Computed values

According to DFT-LDA, Ga2SnGeSe2 [R3m] has an atomic volume of 25.2 Å³/atom.